Relaxed structures from a DFT study of these cases:
- an S vacancy with added Cl near the interface of amorphous Al2O3 on monolayer MoS2
- an S vacancy near the interface of amorphous Al2O3 on monolayer MoS2

They can include metastable forms and reference structures, such as a clean host or a free molecule. Learned potentials proposed many of the starting structures, and made any amorphous part.

A periodic cell (Al60ClH8Mo16O94S31, charge -1), relaxed in HSE06+D3(BJ):
210
Lattice="12.6898 0 0 0 10.9897 0 0 0 19.6064" pbc="T T T"
S 2.019 10.068 1.538
S 5.318 10.095 1.501
S 0.437 1.831 1.641
S 3.653 1.832 1.571
S 6.844 1.833 1.574
S 9.996 1.818 1.6
S 5.234 4.584 1.637
S 8.405 4.568 1.612
S 11.581 4.566 1.61
S 0.508 7.27 1.633
S 6.783 7.267 1.65
S 9.98 7.298 1.625
S 8.423 10.042 1.591
S 11.548 10.034 1.617
S 2.048 4.577 1.652
S 3.655 7.265 1.657
Mo 3.696 9.209 2.933
Mo 2.06 0.898 3.096
Mo 5.255 0.9 3.087
Mo 8.407 0.89 3.121
Mo 11.566 0.879 3.144
Mo 3.648 3.626 3.149
Mo 6.832 3.628 3.147
Mo 9.994 3.65 3.147
Mo 0.466 9.125 3.125
Mo 6.826 9.152 3.117
Mo 0.459 3.64 3.172
Mo 2.075 6.364 3.222
Mo 5.206 6.358 3.232
Mo 8.399 6.377 3.166
Mo 11.582 6.386 3.153
Mo 9.986 9.137 3.156
S 3.658 1.767 4.632
S 2.134 9.999 4.562
S 5.198 10.03 4.609
S 0.479 1.777 4.674
S 6.819 1.782 4.664
S 9.983 1.807 4.662
S 2.048 4.5 4.706
S 5.249 4.484 4.702
S 8.408 4.543 4.697
S 11.569 4.574 4.683
S 0.464 7.319 4.695
S 6.824 7.333 4.698
S 9.993 7.305 4.687
S 11.589 10.042 4.68
S 8.394 10.059 4.674
Cl 3.637 6.959 5.081
H 2.067 10.646 6.563
H 8.294 7.011 6.784
H 8.99 1.778 7.004
H 3.194 2.289 7.328
O 11.375 3.467 7.336
O 2.233 2.595 7.382
O 2.254 10.869 7.487
O 11.646 6.528 7.709
O 8.5 6.875 7.718
O 10.546 9.102 7.684
O 12.324 0.609 7.842
O 9.411 1.571 7.84
O 4.712 2.012 7.799
O 0.736 8.851 7.881
O 6.627 4.536 8.028
Al 11.189 1.974 8.126
O 3.848 4.76 8.12
Al 12.003 4.837 8.127
O 1.066 5.302 8.072
Al 1.311 1.281 8.241
Al 10.226 7.503 8.185
Al 11.99 9.837 8.225
Al 0.75 7.099 8.303
O 2.712 7.54 8.336
Al 5.241 3.579 8.409
O 4.545 9.868 8.432
Al 2.201 4.026 8.475
Al 2.483 9.338 8.473
Al 7.109 6.053 8.606
O 5.601 7.11 8.591
Al 5.152 0.58 8.694
Al 3.947 6.387 8.769
O 6.82 1.043 9.137
O 0.493 2.736 9.23
Al 8.544 1.369 9.399
Al 5.506 8.703 9.369
O 2.326 1.069 9.684
O 10.817 1.894 9.884
O 11.568 4.77 9.857
O 10.098 7.165 9.89
O 0.221 7.268 10.008
O 12.019 9.882 10.015
O 5.257 3.364 10.203
O 2.638 3.734 10.157
O 6.867 9.32 10.245
O 2.143 9.62 10.243
O 9.344 10.986 10.166
O 7.588 6.167 10.308
O 4.847 0.514 10.503
O 3.702 6.134 10.529
O 8.021 2.543 10.627
Al 11.799 3.191 10.65
Al 1.624 2.375 10.654
Al 11.52 6.341 10.737
Al 11.181 0.258 10.795
Al 6.206 1.895 10.85
Al 3.118 0.109 10.944
O 4.63 8.546 10.887
Al 0.561 8.805 10.9
Al 4 4.425 11.107
Al 8.216 10.06 11.087
Al 8.936 7.103 11.307
O 0.068 0.971 11.378
Al 3.408 7.531 11.63
Al 5.619 9.932 11.73
O 0.509 3.241 11.832
Al 6.838 5.579 11.777
O 9.165 8.794 11.827
O 7.052 0.149 11.986
Al 8.848 3.091 12.049
O 10.57 3.472 12.011
O 2.595 1.642 12.139
O 10.232 6.174 12.085
O 1.748 7.896 12.126
O 12.559 5.673 12.243
O 5.318 4.944 12.287
O 12.048 8.398 12.316
O 3.898 10.324 12.415
O 10.62 10.803 12.486
O 5.877 2.254 12.609
O 2.875 4.357 12.634
O 7.712 4.284 12.656
O 7.745 6.76 12.726
Al 0.73 1.54 12.897
Al 10.546 9.093 13.013
Al 1.001 4.415 13.09
Al 10.952 4.886 13.065
Al 0.447 7.139 13.118
O 8.822 1.775 13.184
O 6.205 9.001 13.162
O 4.003 7.116 13.307
Al 7.087 1.224 13.597
Al 3.192 2.688 13.611
O 1.393 0.019 13.749
Al 10.319 1.027 13.691
Al 6.084 3.786 13.673
Al 3.128 10.814 13.855
Al 3.388 5.573 13.994
O 11.991 1.534 14.071
O 1.468 2.838 14.127
Al 8.125 5.682 14.075
O 1.555 5.861 14.121
Al 4.904 8.393 14.141
O 12.182 4.322 14.294
O 9.644 4.744 14.279
O 9.458 8.629 14.441
O 4.337 3.855 14.468
O 3.727 1.275 14.642
O 12.081 7.124 14.649
Al 7.487 9.125 14.731
O 6.881 2.589 14.796
O 6.569 5.219 14.774
O 6.947 10.882 14.775
O 3.661 9.491 14.91
O 11.699 9.733 14.891
Al 0.261 10.917 15.076
O 9.771 0.412 15.193
Al 12.585 2.804 15.372
O 6.023 8.236 15.469
Al 0.05 5.616 15.648
O 8.486 6.526 15.676
Al 10.141 7.101 15.721
O 3.644 5.842 15.78
Al 9.91 4.318 16.008
Al 12.537 8.352 15.971
Al 10.032 9.775 15.995
O 1.159 9.585 16.117
O 0.506 1.264 16.232
O 10.799 2.79 16.214
Al 4.414 4.31 16.235
Al 4.081 1.409 16.391
O 11.007 5.642 16.372
O 8.246 9.602 16.393
O 0.672 4.088 16.461
Al 2.877 9.509 16.486
Al 7.023 2.724 16.558
Al 7.1 5.476 16.553
O 0.961 6.971 16.592
Al 7.066 10.985 16.616
Al 9.85 1.365 16.663
O 8.338 4.101 16.75
O 10.891 8.32 16.736
O 5.738 1.29 16.846
O 3.355 2.984 16.792
O 5.91 4.06 17.013
O 8.159 1.412 17.115
Al 2.637 6.593 17.076
O 2.997 0.182 17.172
Al 5.574 8.052 17.157
O 3.637 8.114 17.277
O 10.569 10.954 17.451
Al 1.973 3.796 17.594
O 6.327 6.622 17.618
Al 1.358 0.781 17.669
O 5.952 9.75 17.671
H 11.339 10.811 18.03
O 2.644 5.259 18.151
O 1.534 2.347 18.546
H 5.594 10.116 18.486
O 0.326 10.756 18.578
H 1.049 2.352 19.392
H 0.597 10.3 19.374

A periodic cell (Al60ClH8Mo16O94S31, charge -2, net moment 1 μB), relaxed in HSE06+D3(BJ):
210
Lattice="12.6898 0 0 0 10.9897 0 0 0 19.6064" pbc="T T T"
S 3.493 1.923 1.518
S 6.654 1.904 1.504
S 9.822 1.916 1.531
S 1.866 4.634 1.482
S 5.079 4.635 1.468
S 8.241 4.669 1.502
S 11.406 4.676 1.506
S 0.278 7.448 1.473
S 3.487 7.372 1.493
S 6.678 7.438 1.484
S 9.816 7.442 1.508
S 8.224 10.162 1.53
S 0.276 1.924 1.577
S 1.999 10.12 1.635
S 4.994 10.112 1.597
S 11.395 10.168 1.55
Mo 6.658 3.743 3.034
Mo 3.482 3.762 3.036
Mo 9.823 3.768 3.048
Mo 1.856 6.491 2.956
Mo 5.104 6.478 2.96
Mo 8.242 6.505 3.033
Mo 11.402 6.516 3.029
Mo 5.064 1.044 3.061
Mo 8.227 1.003 3.058
Mo 11.398 0.999 3.085
Mo 1.903 1.066 3.073
Mo 0.288 3.768 3.065
Mo 0.295 9.245 3.073
Mo 6.655 9.241 3.076
Mo 9.815 9.256 3.074
Mo 3.504 9.04 3.187
S 0.3 1.944 4.617
S 6.652 1.936 4.599
S 9.808 1.938 4.588
S 3.498 1.953 4.584
S 1.908 4.718 4.56
S 5.06 4.7 4.553
S 8.23 4.675 4.574
S 11.4 4.708 4.575
S 0.322 7.404 4.567
S 6.636 7.397 4.58
S 9.821 7.411 4.584
S 1.899 10.181 4.573
S 5.075 10.186 4.612
S 8.228 10.168 4.612
S 11.408 10.158 4.617
Cl 3.474 7.685 5.311
H 2.062 10.635 6.602
H 8.402 6.929 6.787
H 8.959 1.576 6.938
H 3.215 2.248 7.327
O 11.441 3.427 7.326
O 2.266 2.569 7.41
O 2.266 10.848 7.53
O 8.57 6.833 7.734
O 9.406 1.491 7.782
O 4.767 2.004 7.833
O 11.702 6.458 7.767
O 10.596 9.052 7.757
O 12.341 0.577 7.861
O 0.769 8.808 7.93
Al 11.163 1.926 8.061
O 6.712 4.514 8.054
O 3.946 4.767 8.089
O 1.127 5.265 8.105
Al 12.07 4.754 8.185
Al 10.289 7.443 8.223
Al 1.319 1.269 8.282
Al 0.787 7.053 8.34
Al 12.036 9.808 8.269
Al 5.323 3.564 8.42
Al 2.321 4.04 8.426
O 2.75 7.512 8.428
O 4.612 9.871 8.442
Al 2.508 9.307 8.488
Al 7.175 6.035 8.627
O 5.675 7.103 8.602
Al 5.232 0.571 8.707
Al 4.026 6.381 8.776
O 6.894 1.038 9.17
O 0.524 2.683 9.283
Al 8.643 1.37 9.419
Al 5.559 8.698 9.367
O 2.334 1.059 9.729
O 10.725 1.868 9.807
O 11.628 4.655 9.915
O 10.148 7.087 9.925
O 0.246 7.22 10.047
O 2.747 3.754 10.114
O 12.076 9.884 10.071
O 5.343 3.371 10.227
O 9.361 10.928 10.191
O 7.626 6.138 10.343
O 6.907 9.299 10.272
O 2.173 9.609 10.264
O 4.894 0.517 10.514
O 3.807 6.11 10.541
Al 1.743 2.447 10.652
O 8.08 2.514 10.669
Al 11.866 2.999 10.688
Al 11.116 0.21 10.805
Al 11.568 6.236 10.758
Al 3.166 0.092 10.945
Al 6.272 1.878 10.872
O 4.667 8.546 10.876
Al 0.599 8.758 10.926
Al 4.086 4.411 11.125
Al 8.247 10.015 11.132
Al 8.991 7.045 11.337
O 12.524 1.142 11.416
Al 3.463 7.515 11.617
Al 5.655 9.908 11.743
O 0.622 3.256 11.846
Al 6.885 5.542 11.817
O 9.211 8.74 11.85
O 7.089 0.122 12.016
O 2.609 1.618 12.141
Al 8.902 3.06 12.091
O 10.639 3.382 12.065
O 10.277 6.098 12.115
O 1.802 7.859 12.127
O 12.61 5.644 12.288
O 5.362 4.923 12.354
O 12.109 8.379 12.368
O 3.938 10.307 12.412
O 10.611 10.749 12.526
O 5.91 2.233 12.637
O 2.953 4.304 12.629
O 7.762 4.249 12.686
O 7.801 6.722 12.761
Al 0.742 1.564 12.886
Al 10.589 9.044 13.046
Al 1.079 4.403 13.123
Al 11.014 4.82 13.093
Al 0.519 7.107 13.145
O 8.851 1.742 13.223
O 6.249 8.975 13.175
O 4.072 7.101 13.269
Al 7.119 1.197 13.625
Al 3.238 2.664 13.647
Al 10.355 1 13.716
Al 6.098 3.754 13.743
O 1.399 10.987 13.7
Al 3.14 10.771 13.841
Al 3.521 5.53 13.97
O 12.029 1.507 14.109
Al 8.183 5.628 14.098
O 1.659 5.825 14.131
O 1.512 2.812 14.156
Al 4.953 8.348 14.153
O 12.246 4.297 14.338
O 9.697 4.683 14.309
O 4.343 3.837 14.547
O 9.51 8.572 14.477
O 3.766 1.218 14.629
O 12.187 7.097 14.687
O 6.905 2.547 14.832
O 6.627 5.184 14.79
Al 7.53 9.097 14.754
O 6.998 10.849 14.802
O 3.695 9.45 14.895
O 11.732 9.71 14.922
Al 0.297 10.898 15.062
O 9.817 0.393 15.228
Al 12.625 2.771 15.409
O 6.073 8.219 15.489
Al 0.089 5.584 15.688
O 3.809 5.946 15.699
O 8.528 6.469 15.71
Al 10.157 7.084 15.779
Al 9.932 4.293 16.049
Al 12.592 8.322 15.996
Al 10.091 9.756 16.024
O 1.219 9.54 16.077
O 0.561 1.219 16.247
O 10.838 2.771 16.259
Al 4.134 1.351 16.373
Al 4.318 4.362 16.43
O 11.042 5.622 16.394
O 8.303 9.567 16.414
O 0.701 4.059 16.52
Al 2.928 9.477 16.481
Al 7.027 2.688 16.594
Al 7.104 5.423 16.567
O 1.036 6.914 16.649
Al 7.118 10.949 16.649
Al 9.885 1.344 16.702
O 3.354 2.865 16.782
O 8.352 4.059 16.779
O 10.949 8.294 16.768
O 5.778 1.237 16.866
O 5.901 4.025 17.022
Al 2.749 6.587 16.984
O 8.192 1.383 17.146
O 3.052 0.129 17.17
Al 5.627 8.027 17.179
O 3.696 8.104 17.288
O 10.618 10.931 17.478
Al 2.015 3.687 17.598
O 6.353 6.582 17.628
Al 1.415 0.718 17.683
O 6.019 9.715 17.709
O 2.994 5.094 17.862
H 11.375 10.77 18.069
H 5.623 10.084 18.505
O 1.545 2.282 18.57
O 0.416 10.637 18.563
H 1.012 2.295 19.396
H 0.682 10.236 19.393

A periodic cell (Al60ClH8Mo16O94S31, charge -3, net moment 2 μB), relaxed in HSE06+D3(BJ):
210
Lattice="12.6898 0 0 0 10.9897 0 0 0 19.6064" pbc="T T T"
S 3.751 7.221 1.412
S 3.738 1.719 1.506
S 6.926 1.734 1.512
S 5.334 4.45 1.456
S 2.135 4.455 1.478
S 8.509 4.486 1.525
S 11.677 4.493 1.535
S 6.947 7.241 1.469
S 0.536 7.258 1.465
S 10.082 7.254 1.527
S 2.133 9.99 1.486
S 5.358 9.988 1.456
S 8.514 9.991 1.528
S 0.535 1.741 1.615
S 10.09 1.746 1.553
S 11.63 9.993 1.568
Mo 2.159 6.332 2.926
Mo 5.329 6.309 2.93
Mo 3.754 9.042 2.925
Mo 5.33 0.81 3.028
Mo 3.744 3.566 3.021
Mo 6.907 3.567 3.039
Mo 8.498 6.324 3.045
Mo 11.679 6.337 3.046
Mo 0.56 9.061 3.046
Mo 6.916 9.061 3.031
Mo 2.165 0.81 3.058
Mo 8.493 0.825 3.07
Mo 11.655 0.819 3.109
Mo 0.574 3.593 3.082
Mo 10.09 3.587 3.076
Mo 10.073 9.07 3.09
S 5.293 4.542 4.538
S 2.211 4.574 4.549
S 6.841 7.223 4.55
S 2.21 9.893 4.537
S 5.284 9.912 4.538
S 0.589 1.74 4.621
S 3.755 1.734 4.564
S 6.886 1.739 4.591
S 10.069 1.756 4.616
S 8.478 4.497 4.591
S 11.685 4.532 4.591
S 0.654 7.228 4.555
S 10.082 7.229 4.603
S 8.468 9.977 4.606
S 11.682 9.962 4.622
Cl 3.908 7.161 6.256
H 2.023 10.664 6.608
H 8.296 6.972 6.787
H 8.843 1.589 6.946
H 3.131 2.303 7.329
O 11.358 3.481 7.336
O 2.183 2.628 7.41
O 2.177 10.899 7.536
O 8.505 6.864 7.725
O 9.31 1.544 7.781
O 4.703 2.045 7.829
O 11.63 6.509 7.78
O 10.501 9.1 7.755
O 12.247 0.629 7.857
O 0.677 8.869 7.938
Al 11.07 1.977 8.057
O 6.664 4.552 8.064
O 3.897 4.767 8.081
O 1.058 5.322 8.113
Al 12.003 4.808 8.187
Al 10.208 7.485 8.215
Al 1.231 1.33 8.277
Al 11.94 9.859 8.267
Al 5.264 3.609 8.414
Al 2.279 4.115 8.411
Al 3.97 6.511 8.433
Al 0.726 7.115 8.397
Al 2.402 9.378 8.549
O 4.513 9.925 8.476
Al 7.109 6.081 8.639
O 5.67 7.174 8.648
Al 5.149 0.619 8.718
O 2.578 7.595 8.704
O 6.816 1.086 9.178
O 0.414 2.714 9.291
Al 8.561 1.427 9.427
Al 5.471 8.742 9.396
O 2.275 1.144 9.713
O 10.617 1.922 9.803
O 11.542 4.703 9.914
O 10.048 7.133 9.919
O 2.648 3.827 10.107
O 0.109 7.292 10.069
O 11.969 9.938 10.071
O 5.267 3.416 10.221
O 9.269 10.977 10.196
O 6.816 9.363 10.297
O 2.04 9.741 10.311
O 3.825 6.158 10.441
O 7.571 6.165 10.354
O 4.816 0.59 10.523
Al 1.659 2.52 10.636
O 7.994 2.57 10.675
Al 11.773 3.042 10.683
Al 11.015 0.259 10.804
Al 11.464 6.283 10.75
Al 6.184 1.94 10.869
O 4.564 8.641 10.897
Al 0.51 8.825 10.937
Al 3.082 0.179 10.957
Al 4.016 4.503 11.064
Al 8.159 10.069 11.146
Al 8.899 7.096 11.335
O 12.407 1.199 11.425
Al 3.388 7.507 11.514
Al 5.565 9.981 11.746
O 0.53 3.308 11.841
Al 6.788 5.601 11.813
O 9.13 8.789 11.851
O 7.014 0.181 12.034
O 2.512 1.684 12.131
Al 8.814 3.123 12.092
O 10.55 3.444 12.062
O 10.192 6.165 12.122
O 1.731 7.871 12.081
O 12.519 5.697 12.287
O 5.275 4.966 12.357
O 12.05 8.464 12.394
O 3.872 10.411 12.425
O 10.509 10.801 12.531
O 5.827 2.289 12.638
O 2.864 4.371 12.608
O 7.675 4.312 12.688
O 7.705 6.783 12.763
Al 0.652 1.626 12.874
Al 10.506 9.095 13.044
Al 0.998 4.461 13.109
Al 10.931 4.879 13.09
Al 0.451 7.161 13.129
O 8.768 1.809 13.23
O 3.985 7.149 13.221
O 6.168 9.036 13.176
Al 7.033 1.258 13.622
Al 3.153 2.729 13.627
O 1.312 0.059 13.693
Al 10.268 1.058 13.714
Al 6.01 3.812 13.733
Al 3.053 10.833 13.844
Al 3.443 5.591 13.937
O 11.942 1.565 14.108
O 1.427 2.873 14.146
Al 8.094 5.682 14.09
O 1.572 5.88 14.128
Al 4.851 8.392 14.119
O 12.161 4.353 14.335
O 9.612 4.739 14.305
O 4.255 3.895 14.536
O 9.437 8.615 14.476
O 3.675 1.284 14.624
O 12.107 7.155 14.678
Al 7.418 9.157 14.738
O 6.819 2.608 14.83
O 6.54 5.24 14.788
O 6.9 10.912 14.803
O 3.6 9.497 14.881
O 11.645 9.775 14.93
Al 0.211 10.96 15.055
O 9.727 0.449 15.224
Al 12.544 2.832 15.4
O 5.966 8.272 15.47
Al 0.01 5.644 15.674
O 3.729 6.013 15.673
O 8.445 6.52 15.707
Al 10.073 7.143 15.762
Al 9.847 4.353 16.044
Al 12.506 8.382 15.985
Al 10.002 9.81 16.015
O 1.137 9.598 16.064
O 0.481 1.282 16.237
O 10.751 2.828 16.257
Al 4.052 1.413 16.364
Al 4.235 4.426 16.406
O 10.959 5.68 16.384
O 8.212 9.62 16.396
O 0.619 4.118 16.515
Al 2.845 9.533 16.469
Al 7.029 0.015 16.643
Al 6.94 2.746 16.59
Al 7.019 5.48 16.559
O 0.952 6.974 16.64
Al 9.798 1.4 16.696
O 3.275 2.927 16.768
O 8.268 4.115 16.777
O 10.863 8.348 16.762
O 5.694 1.299 16.863
O 5.814 4.085 17.013
Al 2.667 6.646 16.96
O 8.105 1.438 17.142
O 2.97 0.186 17.152
Al 5.534 8.081 17.162
O 3.608 8.161 17.278
O 10.524 10.985 17.477
Al 1.94 3.747 17.589
O 6.267 6.641 17.616
Al 1.339 0.778 17.667
O 5.932 9.765 17.694
O 2.917 5.157 17.836
H 11.297 10.831 18.049
O 0.328 10.693 18.526
O 1.481 2.336 18.552
H 5.642 10.079 18.561
H 1.056 2.31 19.439
H 0.56 10.284 19.36

A periodic cell (Al60ClH8Mo16O94S31, charge -3), relaxed in HSE06+D3(BJ):
210
Lattice="12.6898 0 0 0 10.9897 0 0 0 19.6064" pbc="T T T"
S 2.053 4.475 1.448
S 0.43 7.294 1.426
S 3.665 7.251 1.387
S 5.271 10.034 1.448
S 3.673 1.765 1.506
S 6.84 1.791 1.508
S 10.021 1.785 1.536
S 8.424 4.53 1.518
S 11.594 4.517 1.51
S 5.253 4.561 1.488
S 6.852 7.262 1.464
S 9.992 7.285 1.51
S 2.131 9.979 1.52
S 8.453 10.043 1.496
S 11.571 10.025 1.54
S 0.48 1.755 1.596
Mo 2.043 6.365 2.853
Mo 5.259 0.852 3.034
Mo 3.658 3.624 3.012
Mo 6.83 3.627 3.037
Mo 8.414 6.365 3.043
Mo 11.597 6.366 3.02
Mo 5.235 6.484 2.975
Mo 3.823 8.993 2.969
Mo 0.481 9.066 3.024
Mo 6.859 9.116 3.003
Mo 2.113 0.838 3.051
Mo 11.59 0.848 3.089
Mo 8.421 0.871 3.05
Mo 0.496 3.617 3.057
Mo 10.012 3.625 3.06
Mo 10.007 9.111 3.063
S 2.115 4.636 4.517
S 5.212 4.629 4.519
S 0.581 7.242 4.53
S 2.177 9.889 4.503
S 0.525 1.765 4.605
S 3.682 1.786 4.56
S 6.819 1.789 4.584
S 10.001 1.791 4.595
S 8.405 4.538 4.588
S 11.611 4.562 4.57
S 6.787 7.318 4.571
S 10.012 7.272 4.584
S 5.277 9.948 4.575
S 8.411 10.024 4.581
S 11.62 9.99 4.599
Cl 3.845 7.164 6.275
H 2.04 10.64 6.603
H 8.317 6.992 6.792
H 8.884 1.579 6.939
H 3.152 2.292 7.32
O 11.389 3.466 7.332
O 2.205 2.615 7.404
O 2.201 10.88 7.529
O 8.524 6.86 7.727
O 9.343 1.529 7.779
O 4.728 2.031 7.825
O 11.652 6.494 7.781
O 10.527 9.085 7.756
O 12.275 0.612 7.857
O 0.705 8.851 7.939
Al 11.103 1.963 8.059
O 6.686 4.541 8.059
O 3.92 4.753 8.08
O 1.083 5.31 8.119
Al 12.028 4.794 8.186
Al 10.232 7.47 8.217
Al 1.259 1.312 8.272
Al 11.967 9.842 8.267
Al 5.288 3.595 8.412
Al 2.302 4.099 8.41
Al 0.751 7.101 8.404
Al 3.982 6.494 8.451
O 4.533 9.912 8.475
Al 7.128 6.071 8.636
O 5.685 7.162 8.634
Al 2.428 9.364 8.553
Al 5.173 0.606 8.714
O 2.598 7.584 8.746
O 6.842 1.07 9.173
O 0.44 2.697 9.289
Al 8.587 1.41 9.421
Al 5.493 8.728 9.39
O 2.306 1.131 9.706
O 10.644 1.905 9.803
O 11.566 4.686 9.914
O 10.068 7.113 9.92
O 2.673 3.811 10.106
O 0.126 7.278 10.072
O 11.992 9.922 10.071
O 5.294 3.398 10.219
O 9.294 10.961 10.192
O 6.839 9.347 10.29
O 2.06 9.734 10.314
O 3.861 6.136 10.442
O 7.587 6.153 10.353
O 4.843 0.574 10.52
Al 1.684 2.503 10.633
O 8.021 2.552 10.672
Al 11.799 3.025 10.684
Al 11.04 0.244 10.803
Al 11.485 6.265 10.75
Al 6.213 1.921 10.867
O 4.589 8.625 10.892
Al 0.534 8.811 10.938
Al 3.108 0.166 10.955
Al 4.044 4.481 11.065
Al 8.184 10.052 11.14
Al 8.921 7.079 11.335
O 12.434 1.182 11.423
Al 3.411 7.49 11.507
Al 5.59 9.965 11.741
O 0.556 3.291 11.839
Al 6.811 5.584 11.812
O 9.153 8.773 11.848
O 7.039 0.166 12.028
O 2.538 1.667 12.128
Al 8.841 3.105 12.089
O 10.576 3.426 12.061
O 10.214 6.147 12.123
O 1.756 7.853 12.077
O 12.542 5.678 12.287
O 5.3 4.946 12.359
O 12.076 8.448 12.396
O 3.899 10.395 12.422
O 10.534 10.785 12.529
O 5.855 2.272 12.637
O 2.89 4.352 12.607
O 7.702 4.295 12.685
O 7.728 6.765 12.763
Al 0.678 1.608 12.873
Al 10.529 9.079 13.041
Al 1.024 4.444 13.108
Al 10.957 4.861 13.09
Al 0.475 7.143 13.127
O 8.794 1.792 13.228
O 4.011 7.132 13.216
O 6.195 9.02 13.169
Al 7.06 1.24 13.62
Al 3.179 2.711 13.626
O 1.338 0.041 13.691
Al 10.294 1.041 13.713
Al 6.036 3.793 13.733
Al 3.079 10.815 13.841
Al 3.471 5.573 13.932
O 11.969 1.546 14.107
O 1.453 2.855 14.145
Al 8.121 5.663 14.088
O 1.599 5.864 14.125
Al 4.879 8.375 14.113
O 12.188 4.334 14.335
O 9.639 4.72 14.305
O 4.282 3.876 14.535
O 9.46 8.601 14.472
O 3.701 1.266 14.621
O 12.128 7.135 14.678
Al 7.447 9.138 14.733
O 6.846 2.589 14.829
O 6.568 5.221 14.787
O 6.929 10.893 14.799
O 3.628 9.479 14.877
O 11.67 9.756 14.929
Al 0.237 10.94 15.053
O 9.754 0.432 15.224
Al 12.572 2.812 15.4
O 5.994 8.251 15.463
Al 0.035 5.624 15.674
O 3.757 5.995 15.669
O 8.474 6.501 15.704
Al 10.103 7.121 15.759
Al 9.873 4.333 16.044
Al 12.532 8.363 15.984
Al 10.028 9.79 16.013
O 1.164 9.578 16.058
O 0.506 1.26 16.237
O 10.779 2.809 16.258
Al 4.079 1.396 16.361
Al 4.261 4.407 16.405
O 10.987 5.66 16.386
O 8.238 9.602 16.395
O 0.647 4.098 16.515
Al 2.872 9.515 16.464
Al 6.966 2.728 16.589
Al 7.047 5.462 16.558
O 0.978 6.955 16.637
Al 7.056 10.987 16.639
Al 9.826 1.381 16.697
O 3.302 2.909 16.769
O 8.294 4.096 16.777
O 10.888 8.329 16.76
O 5.721 1.281 16.861
O 5.84 4.068 17.012
Al 2.694 6.628 16.955
O 2.999 0.168 17.148
O 8.133 1.42 17.141
Al 5.561 8.062 17.155
O 3.635 8.143 17.273
O 10.556 10.966 17.475
Al 1.967 3.729 17.592
O 6.296 6.625 17.613
Al 1.367 0.756 17.666
O 5.955 9.749 17.686
O 2.945 5.139 17.832
H 11.315 10.805 18.061
H 5.624 10.083 18.528
O 0.377 10.661 18.536
O 1.505 2.315 18.551
H 1.057 2.296 19.427
H 0.641 10.265 19.368
